[DFT-r2SCAN] Ca5MnP4 in Cm: formation energy = -1.20 eV atom⁻¹
[DFT-r2SCAN] Mg(HSO₄)₂ (magnesium hydrogen sulfate) in P2₁/c: bandgap pressure coefficient αP = 102 meV/GPa, calculated volume deformation potential of the band gap aV = -3.33 eV, calculated V(∂Eg^dir/∂V) = -3.33 eV, bulk modulus under hydrostatic loading = 32.5 GPa